Calculated properties

Si(100)-(2×1):H, one H per surface dimer atom, reaction Si-H* + Ni(iPr-amd)2 → Si-Ni(iPr-amd)* + HiPr-amd (ligand exchange on a hydrogen-ended surface; iPr-amd = N,N'-diisopropylacetamidinato), 1.18 nm² cell
functional: r2SCAN+rVV10
remark: not checked against measurements
energy of adsorption before reaction, with negative values for bound states: -1.07 eV
overall reaction energy, from separated reactants to separated products: -0.43 eV
reaction energy at the most stable site found, from separated reactants to separated products: -0.54 eV
E$_{rxn}$ with the gaseous product still adsorbed, relative to the separated reactants: -1.30 eV
desorption energy of the gas-phase product: 0.88 eV

alpha-AlF$_3$ (01$\bar{1}$2), 5-fold coordinated site, ligand transfer F* + Zn(C2H5)2 → C2H5* + ZnF(C2H5), which hands C2H5 to a top Al atom (originally bonded to 5 F), 1.92 nm² cell
functional: RPBE//r2SCAN+rVV10
remark: not checked against measurements
energy of adsorption before the reaction step (negative if bound): 0.47 eV
energy change from the separated reactants to the products as adsorbed, desorption not included: 1.06 eV
overall reaction energy for the lowest-energy surface structure found, separated reactants to separated products: 1.65 eV

Ge(110) with a single hydrogen atom chemisorbed on each first-layer germanium atom, etch step (*Ge)(*GeH)2GeBr + HF(g) → (*Ge)(*GeH)GeBrF + *GeH2 (HF breaking the Ge-Ge chain bond), 1.36 nm² cell
functional: r2SCAN+rVV10
remark: not checked against measurements
energy change on adsorption of the intact reactant (negative if bound): -0.29 eV
E$_{rxn}$ (product minus isolated reactants): 1.00 eV
ΔE$_{rxn}$ (separated reactants → product, best site found): 0.88 eV

fluorinated α-Al$_2$O$_3$(0001) with 10.2×10¹⁴ F/cm², ligand transfer F* + AlCl(CH3)2 → Cl* + AlF(CH3)2, which hands Cl to a top Al atom (originally bonded to 2 O and 2 F; already with 1 Cl in place of as many F), 1.37 nm² cell
functional: rev-vdW-DF2//r2SCAN+rVV10
remark: not checked against measurements; the starting surface has a lower form
energy of adsorption before the reaction step (negative if bound): -1.53 eV
net reaction energy including product desorption, relative to the separated reactants: 1.00 eV